First-principles data

Within OFR2, Au₄Pt₄Ti in #8 (remark: doubtful: it includes the strain energy of another functional's geometry) is found to have a mixing energy relative to TiPt₈ and TiAu₈ in the I4/mmm structure of -15.62 meV/atom.